Calculated properties

Sc$_4$Bi$_3$ in I$\bar{4}$3d
functional: r2SCAN+rVV10
ΔH$_f$: -0.77 eV atom⁻¹

Cd$_3$Re(H$_2$PO$_3$)$_8$·4H$_2$O in P1
functional: r²SCAN
ΔH$_f$: -1.36 eV atom⁻¹

LuMnRu in Imma
functional: r²SCAN
ΔH$_f$: -0.36 eV atom⁻¹

RbEr$_2$Cu$_3$Se$_5$ in Cmcm
functional: r2SCAN+rVV10
ΔH$_f$: -1.31 eV atom⁻¹

CaNi in Cmcm
functional: r²SCAN
ΔH$_f$: -0.07 eV atom⁻¹

Mg4Mo2O9 in C2/c
functional: r²SCAN
ΔH$_f$: -2.55 eV atom⁻¹

inverse spinel MgGa$_2$O$_4$ in Imma
functional: r²SCAN
ΔH$_f$: -2.39 eV atom⁻¹

Ca2RhZn6 in R-3m
functional: r²SCAN
ΔH$_f$: -0.34 eV atom⁻¹